{"formula": "monoclinic ZrO2(-111) hydroxylated to 4.5 bridged OH groups/nm²", "case": "surface Zr atom (bonded to 6 O; 1.8 Å below the adsorbate-free surface's top heavy atom) beside intact adsorbed GaEt3, adsorption density 0.75 nm⁻²", "xc": "HSE06 ΔSCF on r²SCAN+rVV10 geometries", "remark": "its lab check passed, but had no case like this; a bond of the surface opens; less sure for a transition metal in a compound", "ΔBE(Zr 3d5/2) vs. the substrate peak [eV]": 0.06}